First-principles data

Formula  Case  Functional  Remark  Result
substrate-free ZrO$_{2}$ film 8 cation layers thick, cut parallel to the (110) plane of the cubic Fm-3m crystal  with 2 H2O taken up on each face per 36 Å² cell  r²SCAN+rVV10  not checked against measurements; the film left that phase as it relaxed, and what it became depends on the search  average bond length of surface H$_{2}$O bonded to 1 metal atom 2.25 angstrom; mean Bader charge of surface μ_1-H$_{2}$O 0.02 e
free-standing (011) slab of polar orthorhombic (Pca21) Hf$_{0.5}$Zr$_{0.5}$O$_{2}$ with 12 cation layers  polar axis c, Hf and Zr in alternate planes, with 3 H2O taken up on each face and 1 × (H⁺ taken off on the positive face and H⁺ added on the negative face) per 37 Å² cell  r²SCAN+rVV10  not checked against measurements  mean metal–H$_{2}$O distance for H$_{2}$O bonded to 1 metal atom at the positive polar face 2.16 angstrom; average Bader charge of H$_{2}$O coordinated to 1 cation on the positively polarized surface 0.01 e